compound  method  remark  Ev(film) - Ev(substrate) [eV]  Ec(film) - Ec(substrate) [eV]
Pmc21 InGaN2(010) [wurtzite (10-10)] on Pna21 CdP2(100)  r2SCAN+rVV10 with HSE06 band edges  -  -0.640  -1.16
Fm-3m NaBr(100) on P63/mmc BaAgSb(10-10)  r2SCAN+rVV10 with HSE06 band edges  -  -3.91  1.07
Fm-3m LiF(100)/I4/mmm Ba2ZnN2(001) heterostructure  r2SCAN+rVV10 with HSE06 band edges  -  -6.21  4.45
Fm-3m CaSe(100) on Fm-3m GeTe(100)  r2SCAN+rVV10 with HSE06 band edges  -  -1.62  0.949
Fm-3m NaBr(100) on R-3m RbHoSe2(10-11)  r2SCAN+rVV10 with HSE06 band edges  4f levels left out  -1.91  0.868
Pnma SrHfO3(010) on Pm-3m SrTiO3(100)  r2SCAN+rVV10 with HSE06 band edges  -  -0.417  1.99
Fm-3m BaF2(110)/P2/c ScNbO4(110) heterostructure  r2SCAN+rVV10 with HSE06 band edges  -  -2.04  1.66
P6_3mc CdS(0001)A/R-3m Bi2Te2S(0001) heterostructure  r2SCAN+rVV10 with HSE06 band edges  -  -0.279  1.68
P6_3/mmc WSe2(0001)/Cmc2_1 Zn2PN3(100) heterostructure  r2SCAN+rVV10 with HSE06 band edges  -  0.712  -2.08